{"compound": "intermetallic Ca2Cu7In12", "space_group": "P-3, No. 147", "method": "r2SCAN", "density of states at the Fermi level [per eV per atom]": 0.34}
{"compound": "IrIn6Bi2", "space_group": "Amm2", "method": "r²SCAN+rVV10", "density of states at the Fermi level [per eV per atom]": 0.44}
{"compound": "intermetallic ScRhIn", "space_group": "P-62m, No. 189", "method": "r2SCAN", "density of states at the Fermi level [per eV per atom]": 0.63}
{"compound": "intermetallic Rh6PtAl", "space_group": "C2/m, No. 12", "method": "r2SCAN", "density of states at the Fermi level [per eV per atom]": 1.11}